Simulation summary

Compound & Theory & Length of the reacting Al–C bond in the first reactant [Å] & Mayer bond order of the reacting Al-C bond in the first reactant & Al partial charge in the first reactant (Hirshfeld scheme) [e] & Second-reactant H-H bond length for the bond that reacts [Å] & Second-reactant H–H Mayer bond order for the bond that reacts \\
\hline
gas-phase reaction AlH(CH3)Cl + H2 → AlH2Cl + CH4 & ωB97X-D3(BJ) & 1.94 & 1.10 & 0.55 & 0.76 & 1.00 \\